Simulation summary

Calculations on a neutral F interstitial in K3NaMo2O8 (space group P-3m1) (42-atom cell) with DFT-PBEsol yield a M$_{tot}$ per cell of 1 μB and a largest single-site spin moment (m$_{max}$) of 0.368 μB.